Simulation summary

Q: What does HSE06 give for an O vacancy with added H near the interface of SiO2 on Si(001) (model 2) (0.8 Å into the Si from interface 1) (remark: one site in one model; not checked against measurements)?
A: The energy gained on binding H from an interstitial site 7.0 Å deep in the Si (positive if bound), with EF at the Si valence-band maximum is 0.70 eV.